First-principles data

Compound, Symmetry, Theory, Remark, Enthalpy of formation [eV atom⁻¹]
CdZnTe2, R3m, AM05, -, -0.30
Al7P2As5, No. 160, GGA-PBE, -, -0.52
K2PbSnF6, No. 123, MS2, doubtful: it includes the strain energy of another functional's geometry, -2.27
ordered Sn0.25Ge0.25Si0.5O2, No. 156, GGA-PBEsol, -, -2.02
Pb3HgS2Se2, No. 8, GGA-PBE, -, -0.37
Nb2Se5, C2/m, SevenNet-l3i5 (machine-learned potential), -, -0.46
SnPbO2, No. 31, rev-vdW-DF2, -, -1.29
VFe5O8, No. 12, PBE+U, -, -1.78
TiVO4, No. 65, r²SCAN, doubtful: it includes the strain energy of another functional's geometry, -2.98
OsPt2Ni, No. 123, GGA-PBE, doubtful: it includes the strain energy of another functional's geometry, 0.20
HfSi5N8, Pm, GGA-PBEsol, -, -1.21
CdInGaO4, No. 160, SevenNet-l3i5 (machine-learned potential), -, -1.50
ordered Sn0.5Ge0.5FI, No. 166, DFT-LDA, -, -1.39
AlInO3, No. 148, r²SCAN, -, -2.57
LuAgPF, No. 160, PBE+D3(BJ), -, -1.57
Au3Ag2Cu2Al2, No. 156, MACE-MPA-0 (machine-learned potential), -, -0.14